Computed values

AlN(101̄0) with one NH₂ on each surface Al atom and one H on each surface N atom, Al atom (in CH3AlCl; bonded to C and Cl, and to 2 N of the surface) of the adsorbed product of the step N-H* + AlMe2Cl → N-AlMeCl* + CH4, θ = 1.08 nm⁻² by r2SCAN on r2SCAN+rVV10 geometries (remark: the product may have lower forms) -> Bader atomic charge q(Al) in the electronic ground state 2.36 e, q_Bader(Al) with the core hole (hole charge included) 2.53 e, Bader electrons gained by the adsorbate upon core-hole creation (overestimates the charge transfer) 0.40